Simulation summary

[B3LYP-D4/C-PCM] the aqueous cleavage of the Si-N bond of Si(NH2)2(OH)-NH2 (a cluster model of silicon nitride) by water (helped by H3PO4), 3 further explicit waters, etchant at 1 mol/L, associative path (remark: this method missed its lab check; ωB97M-V's Si-N barriers are far below those from measured etch rates): Gibbs energy change at 25 °C on going from the structure at the foot of the ωB97M-V barrier to the one at its top = 26.5 kJ mol⁻¹
[HSE06 on r2SCAN geometries] amorphous indium zinc oxide with an atomic In:Zn ratio of 1:5, O atom (bonded to 4 Zn; 3.93 Å from the defect) at interstitial H (charge -1; as a hydroxyl; nearest metals Zn at 2.3 Å, Zn at 2.3 Å, Zn at 2.6 Å, Zn at 2.7 Å and Zn at 2.9 Å) (remark: such values missed their lab check; a learned potential made the glass; it may ionize in a larger cell; metals trap two of the electrons, and in HSE06 such forms are almost never as stable as charge +1): ¹⁷O C_Q = -1.78 MHz
[HSE06] As2Se3 (C2/m), Zn on As's site, on the 4i site with 6 Se neighbours at a mean 2.68 Å (remark: this method missed its lab check): highest stable defect charge state = 0.00 e, lowest stable charge state q = -1 e
[r2SCAN+rVV10 on rescaled PBEsol geometries] Ni1 Si2, open [11-2] step on the (111) surface, cubic fluorite, unreconstructed, terrace termination: full Si-Ni-Si layer, step height: one layer, vicinal plane: (132), terrace width: 7.6 Å, edge: second lowest in PBEsol energy at midpoint μ, least coordinated edge atom: Si (CN 5), Si excess over bulk and terraces: 1 per period (remark: such dipoles came out smaller than the few measured ones): dipole moment per step-edge period μ_step (positive for a work function decrease) = -0.268 D
[CCSD(T)//ωB97X-D3(BJ)] gas-phase dissociative ionization e⁻ + ZnH(tBu) → Zn(tBu) + H⁺ + 2 e⁻ (remark: not checked against measurements): 0 K thermochemical threshold energy = 16.81 eV
[r2SCAN+rVV10] Te-for-Se substitution in a freestanding 2H-phase MoSe2 monolayer (remark: a lower bound, as the guest's own compounds aren't counted; not checked against measurements): defect formation energy in the neutral charge state, Mo-rich limit, elemental solid Te reference = -0.28 eV, defect formation energy in the neutral charge state, Se-rich limit, elemental solid Te reference = 0.75 eV
[r2SCAN+rVV10//rev-vdW-DF2] surface reaction Ru(acac)2(ads) + H(ads) → Ru(acac)(ads) + Hacac(ads) on Ru(10-11), Hacac: acetylacetone (enol), acac: acetylacetonate (remark: the same calculation in rev-vdW-DF2 missed its lab check; only an estimate, as no saddle converged): Ea relative to separately adsorbed reactants = 2.10 eV
[HSE06 (partly with r2SCAN force constants) + T-matrix and Boltzmann transport] wurtzite GaN (P63mc), Cd on Ga's site, charge -1, no free-carrier scattering, 1e20 defects/cm³, averaged over directions (remark: the same calculation in r2SCAN missed its lab check on dopants that give free carriers; the defect's scattering is probably a little low): κph at room temperature for a 20 nm phonon-boundary scattering length = 17.0 W/m-K, κph at room temperature for a 100 nm phonon-boundary scattering length = 37.4 W/m-K, κph at room temperature for a 1000 nm phonon-boundary scattering length = 69.2 W/m-K
[PBE0-D3(BJ)//ωB97X-D3(BJ)] gas-phase dissociative electron attachment e⁻ + NiCpF → NiCp⁻ + F (remark: not checked against measurements; a ground state's spin is unsure): 0 K thermochemical threshold energy = 4.41 eV
[r2SCAN+rVV10] monoclinic (P21/c) HfO2 with uncompensated vacancies on 1.56% of the O sites, clamped to the polar phase's (111) plane at -2% biaxial strain, in its own lowest orientation, Hf32O63 cell (remark: the monoclinic phase is strongly distorted): ECN of Hf = 6.3, average bond length of Hf = 2.108 Å, ECN of O = 3.3, average bond length of O = 2.112 Å
[r2SCAN+rVV10 with PBEsol's Born charges and ε∞] perovskite polymorph of CaTiO3, (110) film at +2% biaxial strain, space group Pna21, pseudocubic axes a ≤ b, single domain at 0 K and fixed strain (remark: this method missed its lab check; the cell is polar, so this may be a frozen ferroelectric's response; r2SCAN+rVV10 overestimates undoped CaTiO3's permittivity): through-thickness large-signal dielectric constant κ for a ±1 MV/cm field swing = 177, field-induced polarization perpendicular to the film at 1 MV/cm = 15.55 μC/cm2, energy stored per unit volume at a through-thickness field of 1 MV/cm = 6.87 J/cm³
[r²SCAN] amorphous phase of In-Ga-Zn-O with 4:2:3 cation stoichiometry, Ga atom (bonded to 4 O; 3.61 Å from the defect) at an O vacancy holding two H (charge 0; as two H on metals; the missing O was bonded to 4 In; nearest metals In at 2.1 Å, In at 2.2 Å, In at 2.6 Å, In at 2.6 Å and In at 3.3 Å) (remark: such values missed their lab check; a learned potential made the glass): gallium-71 quadrupolar coupling C_Q = -21.6 MHz, electric field gradient asymmetry parameter = 0.54
[LDA on r2SCAN+rVV10 geometries] unsupported (100) nanosheet comprising 8 cationic layers of t-HfO2 (P42/nmc), planes indexed using lattice constants 3.6, 3.6, 5.2 Å, after adsorption of 1 HF on each face of the 37 Å² cell (remark: not checked against measurements; it may have no barrier to the lower form; sensitive to the arrangement of H; only metastable): magnitude of the vacuum-level offset between the two faces = 0.01 eV
[r2SCAN-D4//ωB97X-D3(BJ)] gaseous RhF2⁺, triplet, cation of: rhodium difluoride: ΔE_elec (quintet − triplet) = 0.16 eV
[r²SCAN] amorphous phase of In-Ga-Zn-O with 5:1:3 cation stoichiometry, In atom (bonded to 5 O; 3.42 Å from the defect) at an O vacancy holding one H (charge +1; as H on metal; the missing O was bonded to 3 In and 1 Zn; nearest metals In at 2.0 Å, In at 2.4 Å, In at 2.5 Å, Zn at 2.9 Å and In at 3.4 Å) (remark: not checked against measurements; a learned potential made the glass; the structure isn't a minimum in HSE06; without the cell's charged background, about 0.2 eV higher per unit of positive charge; with the core hole its sign may differ): initial-state In 1s binding energy relative to the average for indium in the defect-free film = -0.22 eV, defect-induced initial-state shift in the In 1s binding energy of the same atom = 0.09 eV
[ωB97M(2)//PBE0-D3(BJ)] gas-phase reaction [RhCl(PF3)2]2 → 2 RhCl(PF3)2 (remark: not checked against measurements): heat of dissociation at 298 K = 250.5 kJ mol⁻¹